Computed values

Calculations on Cs2Sr2BrCl5 (I4/mmm) with DFT-PBEsol yield a calculated min. direct gap of 4.660 eV.

Calculations on Ni2TiZrSi4 (#6) (+1.5% biaxial strain in the (010) plane) with WC yield an average DOS within approximately ±0.2 eV of the Fermi level of 0.335 states/eV per atom.

With Stillinger-Weber (force field), we obtain for ZnHg3S2Se2 (#156) a volume per atom of 25.1 Å³ per atom.

Calculations on GaBAsSb (Pmm2) (+1.5% uniaxial strain along [100]) with DFT-PBE (remark: doubtful) yield an average DOS within approximately ±0.2 eV of the Fermi level of 0.051 states/eV per atom.